{"formula": "PbCl2F", "sg": "I4/mmm", "xc": "WC", "remark": "doubtful: it includes the strain energy of another functional's geometry", "mixing enthalpy with respect to Fm-3m PbF3 and Fm-3m PbCl3 [meV/atom]": -5.641}